Simulation summary

crystal, symmetry, case, theory, remark, result
monoclinic HfO2, P21/c, Fe on Hf's site, DFT-HSE06, this method missed its lab check on levels, "PL FWHM (300 K, hole capture, initial charge -2) 0.65 eV"
ordered Hf0.5Zr0.5O2, P21, "Ce on the Hf site (Ce_{Hf}), ordered alloy", DFT-HSE06, not checked against measurements, "PL FWHM (300 K, hole capture, initial charge -1) 0.68 eV"
cubic ordered AlSb0.75As0.25, P-43m, "Ru on the Al site (Ru_{Al}), ordered alloy", DFT-HSE06, -, "spectral width of the emission at T = 300 K (e⁻ capture, initial q = +1) 0.20 eV"
cubic ordered In0.75Al0.25As, P-43m, "Nb on the In site (Nb_{In}), ordered alloy", DD-RSH-CAM, -, "spectral width of the emission at T = 300 K (e⁻ capture, initial q = +1) 0.20 eV"